Calculated properties

Formula & Symmetry & System & Theory & RPA total energy of the NaCl-type polymorph relative to this structure [meV/atom] \\
\hline
wurtzite lithium bromide & P6$_{3}$mc, no. 186 & type: rock salt & the RPA on a second structure type (on r²SCAN's orbitals) & 4 \\